First-principles data

Q: What does r²SCAN+rVV10 give for Na_i in B1 PbSe?
A: The distance from the Na atom to its nearest neighbour, Se (charge +1) is 2.75 Å.